Relaxed structures from a DFT study of Al on Si's site at the 90° Shockley partial in Si (Fd-3m)

They can include metastable forms and reference structures, such as a clean host or a free molecule. Learned potentials proposed many of the starting structures, and made any amorphous part.

The defect in the dipole's cell (AlSi575, net moment 1 μB), relaxed in r2SCAN:
576
Lattice="18.8433 -18.9121 -0.0004 21.0148 18.9121 -0.0003 0 0 15.3992" pbc="T T T"
Si 23.082 -12.991 0.045
Si 18.671 -12.2 0.041
Si 25.255 -12.16 0.036
Si 11.93 -9.844 0.035
Si 14.169 -9.045 0.001
Si 9.705 -5.782 0.048
Si 30.719 5.801 0.048
Si 26.255 9.065 0.001
Si 21.786 9.852 -0.001
Si 28.494 9.865 0.034
Si 15.168 12.167 0.033
Si 21.752 12.213 0.041
Si 17.34 13.002 0.043
Si 21.005 -16.15 0.105
Si 16.554 -15.346 0.094
Si 16.456 -12.986 0.05
Si 7.474 -6.649 0.053
Si 9.694 -3.367 0.069
Si 31.793 -2.91 0.104
Si 5.063 -2.745 0.111
Si 35.357 2.762 0.108
Si 8.647 2.896 0.128
Si 30.726 3.384 0.067
Si 4.338 3.568 0.103
Si 32.949 6.669 0.053
Si 23.967 13.002 0.051
Si 17.237 15.355 0.1
Si 23.866 15.362 0.095
Si 19.414 16.164 0.103
Si 37.939 -0.391 0.193
Si 2.476 0.405 0.196
Si 4.734 -0.39 0.263
Si 35.68 0.404 0.255
Si 31.374 -0.63 0.476
Si 9.089 0.618 0.534
Si 29.147 -0.619 1.347
Si 11.36 0.627 1.423
Si 15.748 -0.396 1.689
Si 24.702 0.393 1.711
Si 26.374 -5.918 1.839
Si 26.441 -3.578 1.8
Si 13.15 -3.47 1.823
Si 19.902 -3.541 1.824
Si 28.656 -2.885 1.758
Si 15.452 -2.74 1.817
Si 22.139 -2.737 1.815
Si 22.429 -0.388 1.754
Si 18.011 0.395 1.752
Si 18.291 2.744 1.813
Si 24.998 2.744 1.832
Si 11.777 2.909 1.782
Si 20.528 3.549 1.827
Si 27.298 3.491 1.844
Si 13.992 3.594 1.8
Si 14.055 5.932 1.84
Si 15.295 -9.835 1.93
Si 21.947 -9.843 1.917
Si 28.52 -9.8 1.863
Si 17.526 -9.053 1.917
Si 24.144 -9.036 1.905
Si 30.736 -6.791 1.857
Si 17.56 -6.69 1.874
Si 24.168 -6.692 1.864
Si 19.793 -5.901 1.865
Si 13.086 -5.85 1.879
Si 20.634 5.909 1.866
Si 27.341 5.872 1.876
Si 16.26 6.702 1.863
Si 22.868 6.7 1.877
Si 9.686 6.796 1.858
Si 16.281 9.046 1.905
Si 22.899 9.065 1.919
Si 11.904 9.805 1.863
Si 18.477 9.854 1.916
Si 25.13 9.852 1.931
Si 17.691 -16.139 2.028
Si 19.89 -15.347 2.021
Si 13.091 -13.011 1.984
Si 19.785 -12.991 1.973
Si 15.318 -12.206 1.969
Si 21.983 -12.197 1.964
Si 10.816 -9.017 1.96
Si 10.828 -6.614 1.961
Si 32.914 -5.984 1.964
Si 6.317 -5.882 1.984
Si 32.854 -3.653 2.034
Si 6.242 -3.51 2.023
Si 34.981 -2.754 2.034
Si 8.464 -2.646 2.031
Si 31.953 2.668 2.029
Si 5.437 2.769 2.039
Si 34.176 3.527 2.018
Si 7.567 3.659 2.041
Si 7.507 5.991 1.967
Si 29.6 6.641 1.961
Si 29.611 9.043 1.959
Si 18.439 12.209 1.962
Si 25.105 12.223 1.97
Si 20.636 13.005 1.972
Si 20.529 15.361 2.02
Si 22.727 16.155 2.028
Si 1.404 -0.397 2.115
Si 39.009 0.412 2.112
Si 34.609 -0.408 2.204
Si 5.802 0.423 2.212
Si 8.083 -0.31 2.394
Si 32.32 0.322 2.367
Si 12.376 -0.304 3.417
Al 28.119 0.358 3.356
Si 25.754 -0.44 3.63
Si 14.671 0.405 3.588
Si 29.635 -3.742 3.722
Si 16.556 -3.536 3.748
Si 23.193 -3.549 3.744
Si 25.406 -2.76 3.719
Si 18.818 -2.749 3.746
Si 12.026 -2.644 3.74
Si 19.091 -0.399 3.682
Si 21.349 0.408 3.684
Si 15.001 2.748 3.717
Si 21.618 2.76 3.747
Si 17.223 3.539 3.741
Si 10.774 3.756 3.733
Si 18.636 -9.843 3.848
Si 25.225 -9.825 3.835
Si 20.85 -9.053 3.837
Si 27.422 -9.05 3.789
Si 14.203 -6.658 3.809
Si 20.879 -6.697 3.795
Si 27.423 -6.729 3.77
Si 29.641 -6.048 3.768
Si 16.457 -5.897 3.795
Si 23.091 -5.9 3.785
Si 28.456 2.738 3.779
Si 23.88 3.547 3.752
Si 17.327 5.895 3.783
Si 23.976 5.912 3.797
Si 10.78 6.061 3.771
Si 13 6.736 3.769
Si 19.541 6.699 3.795
Si 26.23 6.681 3.81
Si 13.002 9.056 3.789
Si 19.572 9.058 3.836
Si 15.198 9.834 3.834
Si 21.786 9.852 3.848
Si 16.551 -15.347 3.944
Si 16.453 -12.987 3.9
Si 23.082 -12.991 3.895
Si 18.668 -12.202 3.891
Si 25.255 -12.159 3.886
Si 11.94 -9.828 3.885
Si 14.176 -9.035 3.851
Si 7.474 -6.65 3.904
Si 9.706 -5.783 3.899
Si 9.695 -3.368 3.919
Si 30.753 3.444 3.919
Si 30.741 5.838 3.898
Si 32.964 6.693 3.903
Si 26.256 9.062 3.851
Si 28.495 9.864 3.884
Si 15.166 12.168 3.884
Si 21.752 12.213 3.89
Si 17.339 13.003 3.892
Si 23.967 13.002 3.9
Si 17.235 15.356 3.949
Si 23.866 15.362 3.945
Si 21.005 -16.15 3.954
Si 31.761 -2.883 3.965
Si 5.064 -2.745 3.961
Si 37.937 -0.391 4.043
Si 2.476 0.405 4.046
Si 35.353 2.763 3.958
Si 8.647 2.896 3.978
Si 4.338 3.568 3.953
Si 19.413 16.164 3.953
Si 4.734 -0.39 4.113
Si 35.677 0.407 4.105
Si 31.29 -0.608 4.347
Si 9.09 0.619 4.384
Si 11.361 0.627 5.272
Si 29.039 -0.661 5.358
Si 15.748 -0.395 5.538
Si 24.672 0.4 5.542
Si 28.646 -2.931 5.65
Si 22.412 -0.385 5.612
Si 18.011 0.395 5.6
Si 11.777 2.909 5.632
Si 13.993 3.593 5.649
Si 28.52 -9.8 5.712
Si 30.734 -6.79 5.704
Si 17.56 -6.69 5.725
Si 24.161 -6.7 5.715
Si 19.793 -5.9 5.716
Si 26.366 -5.933 5.694
Si 13.087 -5.849 5.729
Si 26.424 -3.598 5.654
Si 13.15 -3.47 5.673
Si 19.902 -3.541 5.676
Si 15.452 -2.74 5.667
Si 22.138 -2.736 5.665
Si 18.291 2.744 5.662
Si 24.99 2.749 5.667
Si 20.527 3.55 5.674
Si 27.284 3.518 5.677
Si 14.055 5.931 5.69
Si 20.634 5.909 5.715
Si 27.336 5.888 5.744
Si 16.26 6.702 5.712
Si 22.867 6.701 5.725
Si 9.686 6.796 5.708
Si 11.904 9.806 5.71
Si 13.092 -13.007 5.834
Si 19.784 -12.993 5.822
Si 15.319 -12.205 5.821
Si 21.982 -12.2 5.814
Si 15.295 -9.834 5.781
Si 21.944 -9.847 5.767
Si 17.527 -9.053 5.768
Si 10.816 -9.016 5.811
Si 24.14 -9.043 5.757
Si 10.828 -6.613 5.812
Si 32.911 -5.977 5.81
Si 6.317 -5.882 5.834
Si 7.507 5.991 5.817
Si 29.599 6.644 5.813
Si 16.282 9.046 5.754
Si 29.611 9.045 5.813
Si 22.899 9.065 5.768
Si 18.477 9.854 5.765
Si 25.13 9.852 5.781
Si 18.439 12.209 5.811
Si 25.105 12.223 5.819
Si 20.637 13.005 5.821
Si 17.691 -16.14 5.877
Si 19.889 -15.349 5.871
Si 32.846 -3.644 5.881
Si 6.243 -3.51 5.872
Si 34.977 -2.755 5.881
Si 8.465 -2.646 5.88
Si 31.956 2.681 5.875
Si 5.437 2.769 5.888
Si 34.18 3.531 5.873
Si 7.567 3.66 5.891
Si 20.529 15.361 5.869
Si 22.727 16.155 5.877
Si 1.404 -0.397 5.964
Si 34.595 -0.41 6.042
Si 39.009 0.412 5.961
Si 5.803 0.423 6.061
Si 8.084 -0.31 6.243
Si 32.298 0.331 6.215
Si 12.376 -0.304 7.267
Si 28.032 0.324 7.286
Si 14.671 0.405 7.438
Si 19.081 -0.399 7.535
Si 25.741 -0.396 7.451
Si 21.334 0.41 7.538
Si 27.422 -9.055 7.641
Si 20.884 -6.69 7.646
Si 27.424 -6.736 7.622
Si 29.647 -6.074 7.628
Si 16.453 -5.9 7.645
Si 23.098 -5.888 7.635
Si 29.651 -3.774 7.595
Si 16.553 -3.538 7.599
Si 23.201 -3.532 7.595
Si 18.814 -2.75 7.597
Si 25.423 -2.742 7.57
Si 12.026 -2.644 7.59
Si 15.001 2.747 7.566
Si 28.397 2.667 7.591
Si 21.616 2.761 7.596
Si 17.224 3.538 7.59
Si 23.88 3.548 7.595
Si 10.774 3.756 7.583
Si 17.327 5.894 7.632
Si 23.974 5.913 7.646
Si 10.78 6.061 7.621
Si 13 6.737 7.618
Si 19.541 6.699 7.644
Si 13.002 9.056 7.637
Si 23.082 -12.992 7.745
Si 18.671 -12.201 7.742
Si 25.255 -12.161 7.736
Si 11.93 -9.843 7.735
Si 18.638 -9.841 7.698
Si 25.225 -9.828 7.686
Si 14.169 -9.044 7.701
Si 20.853 -9.049 7.687
Si 14.198 -6.664 7.659
Si 9.705 -5.782 7.749
Si 30.718 5.805 7.749
Si 26.224 6.696 7.667
Si 19.572 9.058 7.685
Si 26.253 9.072 7.707
Si 15.198 9.835 7.681
Si 21.786 9.852 7.697
Si 28.494 9.867 7.736
Si 15.166 12.17 7.729
Si 21.752 12.213 7.739
Si 17.339 13.003 7.741
Si 23.967 13.002 7.749
Si 21.005 -16.15 7.804
Si 16.554 -15.346 7.795
Si 16.455 -12.986 7.751
Si 7.474 -6.648 7.755
Si 9.695 -3.367 7.769
Si 31.768 -2.885 7.821
Si 5.064 -2.745 7.81
Si 35.357 2.764 7.808
Si 8.648 2.897 7.828
Si 30.727 3.389 7.769
Si 4.338 3.568 7.803
Si 32.949 6.67 7.754
Si 17.235 15.356 7.796
Si 23.867 15.361 7.793
Si 19.413 16.163 7.8
Si 37.931 -0.393 7.887
Si 2.478 0.405 7.894
Si 35.668 0.404 7.947
Si 4.735 -0.39 7.962
Si 31.32 -0.604 8.217
Si 9.089 0.619 8.234
Si 29.057 -0.616 9.128
Si 11.361 0.627 9.122
Si 15.745 -0.396 9.39
Si 24.671 0.407 9.398
Si 26.37 -5.926 9.542
Si 26.431 -3.588 9.504
Si 13.149 -3.471 9.523
Si 19.901 -3.541 9.526
Si 28.645 -2.901 9.482
Si 15.45 -2.741 9.517
Si 22.136 -2.735 9.515
Si 22.411 -0.385 9.455
Si 18.007 0.396 9.453
Si 18.29 2.745 9.513
Si 24.976 2.753 9.52
Si 11.778 2.909 9.482
Si 27.276 3.488 9.527
Si 13.993 3.593 9.499
Si 20.527 3.551 9.524
Si 14.056 5.93 9.538
Si 15.294 -9.836 9.631
Si 21.947 -9.844 9.617
Si 28.521 -9.802 9.563
Si 17.526 -9.053 9.618
Si 24.143 -9.039 9.606
Si 30.742 -6.801 9.561
Si 17.56 -6.69 9.575
Si 24.164 -6.695 9.565
Si 13.085 -5.851 9.579
Si 19.792 -5.9 9.566
Si 20.633 5.91 9.565
Si 27.338 5.87 9.581
Si 16.261 6.701 9.56
Si 22.866 6.701 9.575
Si 9.687 6.794 9.559
Si 16.283 9.045 9.6
Si 22.898 9.066 9.618
Si 11.907 9.797 9.564
Si 18.478 9.853 9.614
Si 25.127 9.857 9.634
Si 17.693 -16.139 9.726
Si 19.89 -15.348 9.721
Si 13.091 -13.012 9.684
Si 19.786 -12.992 9.672
Si 15.318 -12.206 9.67
Si 21.983 -12.198 9.664
Si 10.814 -9.02 9.661
Si 10.827 -6.616 9.662
Si 32.917 -5.983 9.661
Si 6.316 -5.881 9.685
Si 32.856 -3.65 9.73
Si 6.242 -3.51 9.723
Si 34.985 -2.758 9.733
Si 8.464 -2.646 9.73
Si 31.958 2.662 9.727
Si 5.437 2.769 9.738
Si 34.179 3.527 9.721
Si 7.567 3.659 9.741
Si 7.508 5.99 9.667
Si 29.596 6.635 9.662
Si 29.609 9.04 9.661
Si 18.44 12.208 9.659
Si 25.103 12.226 9.671
Si 20.637 13.004 9.67
Si 20.531 15.36 9.717
Si 22.727 16.155 9.725
Si 1.404 -0.398 9.81
Si 39.009 0.412 9.805
Si 34.616 -0.41 9.902
Si 5.802 0.422 9.912
Si 8.083 -0.309 10.093
Si 32.335 0.321 10.075
Si 12.375 -0.304 11.118
Si 28.042 0.318 11.108
Si 25.751 -0.394 11.296
Si 14.669 0.405 11.29
Si 29.652 -3.752 11.432
Si 16.552 -3.538 11.448
Si 23.204 -3.529 11.444
Si 18.814 -2.75 11.446
Si 25.426 -2.739 11.42
Si 12.024 -2.645 11.44
Si 19.085 -0.399 11.384
Si 21.34 0.41 11.387
Si 15.001 2.748 11.417
Si 28.398 2.659 11.443
Si 21.613 2.761 11.447
Si 17.224 3.538 11.441
Si 10.774 3.755 11.433
Si 18.639 -9.84 11.548
Si 25.226 -9.826 11.535
Si 27.423 -9.052 11.49
Si 20.854 -9.047 11.537
Si 14.198 -6.665 11.509
Si 20.886 -6.689 11.495
Si 27.426 -6.732 11.47
Si 29.645 -6.058 11.468
Si 16.453 -5.901 11.495
Si 23.1 -5.886 11.485
Si 23.874 3.549 11.452
Si 17.326 5.896 11.483
Si 23.973 5.913 11.496
Si 10.781 6.059 11.471
Si 13.002 6.731 11.469
Si 19.541 6.699 11.495
Si 26.226 6.681 11.51
Si 13.006 9.049 11.489
Si 19.571 9.058 11.536
Si 15.201 9.829 11.53
Si 21.785 9.851 11.548
Si 16.554 -15.345 11.644
Si 16.456 -12.986 11.6
Si 23.082 -12.992 11.595
Si 18.671 -12.2 11.591
Si 25.256 -12.16 11.586
Si 11.929 -9.845 11.585
Si 14.169 -9.045 11.551
Si 7.473 -6.65 11.604
Si 9.704 -5.784 11.599
Si 9.694 -3.368 11.619
Si 30.728 3.383 11.618
Si 30.718 5.8 11.598
Si 32.949 6.668 11.603
Si 26.254 9.063 11.552
Si 28.494 9.863 11.585
Si 15.173 12.161 11.577
Si 21.751 12.212 11.591
Si 17.343 13 11.591
Si 23.965 13.004 11.6
Si 17.244 15.353 11.645
Si 23.865 15.363 11.645
Si 19.418 16.163 11.65
Si 21.005 -16.15 11.654
Si 31.778 -2.89 11.668
Si 5.063 -2.745 11.66
Si 37.946 -0.391 11.738
Si 2.474 0.404 11.744
Si 35.358 2.762 11.657
Si 8.647 2.896 11.678
Si 4.339 3.568 11.653
Si 4.733 -0.39 11.812
Si 35.692 0.406 11.798
Si 31.333 -0.611 12.062
Si 9.089 0.618 12.084
Si 29.063 -0.617 12.947
Si 11.36 0.627 12.973
Si 15.746 -0.396 13.239
Si 24.685 0.406 13.25
Si 28.653 -2.899 13.331
Si 22.421 -0.385 13.305
Si 18.009 0.395 13.302
Si 11.778 2.908 13.332
Si 28.521 -9.801 13.412
Si 30.742 -6.799 13.401
Si 17.56 -6.69 13.424
Si 24.166 -6.693 13.414
Si 13.085 -5.852 13.429
Si 19.793 -5.899 13.415
Si 26.372 -5.924 13.39
Si 26.437 -3.585 13.352
Si 13.149 -3.472 13.373
Si 19.902 -3.54 13.374
Si 15.45 -2.741 13.367
Si 22.138 -2.734 13.365
Si 18.291 2.744 13.364
Si 24.979 2.753 13.371
Si 20.528 3.549 13.378
Si 27.278 3.487 13.379
Si 13.993 3.593 13.35
Si 14.056 5.93 13.391
Si 20.633 5.909 13.416
Si 27.339 5.868 13.43
Si 16.261 6.702 13.413
Si 22.867 6.698 13.428
Si 9.687 6.795 13.408
Si 11.907 9.799 13.409
Si 13.092 -13.012 13.533
Si 19.786 -12.992 13.522
Si 15.318 -12.206 13.519
Si 21.983 -12.198 13.513
Si 15.295 -9.835 13.48
Si 21.947 -9.843 13.467
Si 17.527 -9.052 13.467
Si 10.814 -9.021 13.51
Si 24.144 -9.037 13.455
Si 10.826 -6.616 13.511
Si 32.922 -5.994 13.505
Si 6.316 -5.881 13.533
Si 7.508 5.99 13.517
Si 29.597 6.634 13.511
Si 16.282 9.046 13.454
Si 29.609 9.039 13.51
Si 22.899 9.064 13.469
Si 18.478 9.854 13.466
Si 25.128 9.853 13.48
Si 18.44 12.208 13.512
Si 25.103 12.224 13.519
Si 20.637 13.004 13.521
Si 17.693 -16.139 13.576
Si 19.89 -15.347 13.571
Si 32.868 -3.666 13.571
Si 6.241 -3.51 13.572
Si 34.99 -2.76 13.578
Si 8.463 -2.646 13.58
Si 31.961 2.662 13.578
Si 5.436 2.769 13.588
Si 34.18 3.528 13.569
Si 7.566 3.659 13.59
Si 20.53 15.361 13.57
Si 22.727 16.155 13.578
Si 1.405 -0.397 13.664
Si 34.63 -0.412 13.742
Si 39.011 0.412 13.661
Si 5.801 0.422 13.761
Si 8.082 -0.31 13.943
Si 32.358 0.323 13.908
Si 28.07 0.31 14.936
Si 12.375 -0.304 14.967
Si 25.771 -0.395 15.148
Si 14.671 0.405 15.139
Si 19.088 -0.4 15.234
Si 21.346 0.408 15.235
Si 27.423 -9.051 15.339
Si 20.887 -6.688 15.344
Si 27.427 -6.731 15.319
Si 29.65 -6.064 15.312
Si 16.453 -5.901 15.344
Si 23.101 -5.885 15.334
Si 29.66 -3.763 15.276
Si 16.553 -3.538 15.298
Si 23.206 -3.528 15.292
Si 18.815 -2.75 15.295
Si 25.428 -2.738 15.268
Si 12.025 -2.644 15.29
Si 15.001 2.747 15.267
Si 28.401 2.653 15.294
Si 21.619 2.759 15.3
Si 17.223 3.538 15.292
Si 23.885 3.541 15.31
Si 10.774 3.756 15.283
Si 17.326 5.895 15.333
Si 23.976 5.909 15.349
Si 10.78 6.061 15.321
Si 13 6.737 15.319
Si 19.541 6.699 15.345
Si 13.002 9.056 15.339
Si 18.639 -9.84 15.397
Si 25.226 -9.826 15.385
Si 20.854 -9.047 15.386
Si 14.198 -6.664 15.358
Si 26.227 6.685 15.358
Si 19.571 9.058 15.386
Si 15.199 9.833 15.384
